Simulation summary

ωB97M-V//ωB97X-D3(BJ) predicts that the gas-phase dissociative electron attachment e⁻ + EtCOMe → CH3CO + C2H5⁻ (parent molecule: 2-butanone) (remark: not checked against measurements) has a thermochemical threshold Eth(0 K) of 3.77 eV.

r2SCAN gives the Ti-Ti pair (Ti on Ir's site) in Ir [Fm-3m] (108-site supercell) a Ti–Ti distance in the lowest-energy configuration found of 3.81 angstrom.

LAK on r2SCAN geometries gives an O atom (bonded to 2 Ga and 1 Zn at 1.83 to 2.01 Å) in amorphous InGaZnO4 of low density (5.24 g/cm³) (defect-free, quenched sample 7) (remark: such values missed their lab check; a learned potential made the glass) a C_Q(¹⁷O) of 4.61 MHz.

rev-vdW-DF2 on r2SCAN+rVV10 geometries predicts that one N2 molecule in amorphous SiO2 (at one cell's bottleneck, in a ring of 7 Si and 7 O atoms, centred 2.08 Å from the nearest atom of the undisturbed glass, closest contact N to O 2.65 Å) (remark: not checked against measurements; a learned potential made the glass) has an activation energy for permeation, from the gas phase to the top of the easiest path through the glass of 0.91 eV and a migration energy Em (deepest site to the peak of the lowest-barrier path across the glass) of 1.14 eV.

r2SCAN+rVV10 gives the band of the rock of SiH2 bonded to two Ge (one mode per cell) at the reacting site after the step SiH2(g) → SiH2* (at neighbouring atoms of two dimers in one row (bare Ge and bare Ge)) on clean Si(001)-(2×1) surface (2.4 nm² cell) (remark: not checked against measurements; this method's intensities are noisy on Si and Ge, and weak ones by twofold or more; the product may have lower forms) a per-cell infrared absorption intensity for light polarized normal to the surface of 0.8 km/mol.

r2SCAN gives C54 TiSi2(001) under a thin melt-quenched Si3N4 layer (layer of 49 atoms per nm², mean of 2 samples, 157 Å² surface cell, with a the shortest axis and c the longest) (remark: a learned potential made the layer; the bare face reconstructs in this cell) an avg. Si-N bond length, deposit–substrate of 1.82 angstrom, a mean distance between added Si atoms and their bonded Si neighbors in the substrate of 2.44 angstrom, an avg. Ti-N bond length, deposit–substrate of 2.21 angstrom and an avg. Ti-Si bond length, deposit–substrate of 2.86 angstrom.

transition-state theory on rev-vdW-DF2//r2SCAN+rVV10 gives HfCl4 adsorbed on a full inhibitor layer of trimethoxy(propyl)silane (bound by Si(nPr)(OMe)3 + H* → SiC5H13O2* + CH4O; 2.0 per nm²), less one molecule per cell, on amorphous TiO₂ film surface with an areal OH density of 4.1/nm² (1.46 nm² cell, gas at 10 Pa) (remark: not checked against measurements; one patch of a glass that a learned potential made; with estimated vibrations) a log10(equilibrium coverage) of the molecularly adsorbed species at 250 °C, as a fraction of sites and with reactions neglected of -0.1.

r2SCAN+rVV10 gives GaN in the flat-layer P6_3/mmc-type hexagonal structure (planarity imposed), with Zn on 33.3% and Ta on 16.7% of cation sites (stress-free, one quasi-random Ga24Zn16Ta8N48 cell) (remark: not checked against measurements) an energy referenced to the wurtzite polymorph of 209.5 meV per formula unit.

LAK on r2SCAN geometries predicts that a Zn atom (bonded to 4 O; 3.73 Å from the defect) at an O vacancy (charge +2; the missing O was bonded to 1 Ga and 3 Zn; nearest metals Zn at 1.8 Å, Zn at 2.3 Å, Zn at 2.3 Å, Ga at 2.3 Å and Ga at 3.2 Å) in amorphous In-Ga-Zn oxide (In:Ga:Zn = 1:1:4) (remark: such values missed their lab check; a learned potential made the glass; includes a lasting rearrangement of the glass; the sign means little, as η is near 1) has a ⁶⁷Zn quadrupolar coupling constant C_Q of -21.7 MHz.

r2SCAN+rVV10 predicts that an Al atom (bonded to 3 N) of gaseous tris(diethylamido)aluminium (Al(NEt2)3) (isolated molecule) has a shortest Al-N bond distance of 1.78 angstrom and a longest Al–N bond length of 1.79 angstrom.

r2SCAN+rVV10 gives the removal of one surface atom as H2O(g) on hydroxylated rutile SnO2(110), with 4.7 terminal OH and 4.7 bridging OH per nm², after adsorbing 6.2 HCl per nm² (1.29 nm² cell) (remark: not checked against measurements; an upper bound; sensitive to the slab's thickness) a removal energy at the easiest site found, with any ligands taken from the surface of 1.16 eV.

r2SCAN+rVV10 gives EtOH adsorbed on bare TiN(100) (coverage 0.86 per nm², intact) a shortest interfacial O-Ti bond, adsorbate O to substrate Ti of 2.29 angstrom, a shortest hydrogen bond donated by the adsorbate's O-H group, H···N distance of 2.18 angstrom, a largest-magnitude change in C-O bond length on adsorption (signed) of 0.016 angstrom and a largest-magnitude change in O-H bond length on adsorption (signed) of 0.013 angstrom.

HSE06 gives a vacancy of N in beta-Si3N4 [P63/m] (in its lowest form at each charge) (remark: the supercell may bias an open shell's anisotropy; its two charges lie on unlike sites or axes; not checked against measurements) a defect level E(0/-1) − Ev, hydrostatic strain with ΔV/V₀ = -1.5% of 2.986 eV, a defect level E(0/-1) − Ev, hydrostatic strain with ΔV/V₀ = +1.5% of 3.015 eV, a Fermi level above EV at which the stable charge state changes between 0 and -1, with +2% biaxial strain in the (001) plane of 3.528 eV and a thermodynamic transition level (0/-1) relative to the valence band maximum, uniaxial stress along [100] giving -1% strain, energetically preferred orientation of 2.976 eV.

PBEsol predicts that ruthenium as a solute on the (111) face of copper [Fm-3m, No. 225] (unreconstructed, with the B step (close-packed, with a triangular microfacet), on the vicinal (332) surface with terraces 11.7 Å wide, one Ru per 7.6 Å of step, with Ru as an adatom on the terrace, in an fcc hollow) has a perpendicular distance d⊥ above the bulk-terminated terrace of 1.74 angstrom and a shortest ruthenium-copper distance of 2.37 angstrom.

DD-RSH-CAM predicts that an interstitial Ta atom in GeSi₃ [P-4m2, No. 115] (an ordered alloy) (remark: a lower state may be missing; spin-orbit coupling matters here, and is left out; less sure for a partly filled d or f shell; this method missed its lab check) has a (+/0) charge transition level above the VBM of 0.45 eV and a (+/0) charge transition level below the CBM of 0.44 eV.

unimolecular rate theory on ωB97M-V//PBE0-D3(BJ) gives gaseous Al(N(CH3)2)2(hfac) (10 Pa in 100 Pa of N2, hfac: hexafluoroacetylacetonate) (remark: this method missed its lab check on main-group rates) a log10 of an upper bound on the total one-step unimolecular decomposition rate in s⁻¹ at 100 °C of -18.2, a log10 of an upper bound on the total one-step unimolecular decomposition rate in s⁻¹ at 200 °C of -11.5, a log10 of an upper bound on the total one-step unimolecular decomposition rate in s⁻¹ at 300 °C of -6.7, a log10 of an upper bound on the total one-step unimolecular decomposition rate in s⁻¹ at 400 °C of -2.9 and a T(k_tot,upper = 0.01 s⁻¹) for one-step unimolecular decomposition of 425 °C.